{"compound": "quartz (SiO2)", "space_group": "P3221, no. 154", "system": "phosphorus replacing silicon paired with fluorine replacing oxygen (PSi–FO), q = -1, S = 1/2, approximately C1 symmetry", "method": "r²SCAN on HSE06 geometries", "remark": "this charge is never the stable one", "combined contribution of all fluorine atoms to the net spin magnetisation [electrons]": 0.04, "combined contribution of all oxygen atoms to the net spin magnetisation [electrons]": 0.29, "combined contribution of all phosphorus atoms to the net spin magnetisation [electrons]": 0.40, "combined contribution of all silicon atoms to the net spin magnetisation [electrons]": 0.27}